DFT results

Crystal & Symmetry & Case & Theory & Remark & Result & experiment \\
\hline
monoclinic In₈SbPAs₆ & Cm, no. 8 & - & PBE & - & formation energy per atom -0.2 eV atom⁻¹ & - \\
ZrNi & - & thin film exposing the (001) face, about 8 Å thick, with Si for the outermost Ni & PBE & - & average DOS within approximately ±0.2 eV of the Fermi level 1.068 states/eV per atom & - \\
(100) ferroelectric orthorhombic hafnium oxide surface & - & 5.2 Å film & AM05 & - & theoretical direct gap Eg,dir 4.087 eV & bulk HfO2 (phase not stated): smallest direct gap = 5.9 eV \\
HfSSe & P3m1 & sheet, 3 layers & r²SCAN & doubtful & ionisation energy 6.1 eV & - \\
orthorhombic HfZr₂AlC₄ & Pmmm, no. 47 & - & PBEsol & - & average DOS within approximately ±0.4 eV of the Fermi level 0.362 states/eV per atom & - \\
rhombohedral GaAlAsSb & R3m, no. 160 & - & PBEsol & - & formation energy per atom -0.2 eV atom⁻¹ & - \\
(101̄1) ilmenite potassium metaantimonate surface & - & 4.5 Å film & r2SCAN+D3(BJ) & - & ionisation energy 5.9 eV & - \\
monoclinic ZrGe₂SiO₈ & Pm, no. 6 & - & HSE06@PBE & - & theoretical band gap Eg 3.5 eV & - \\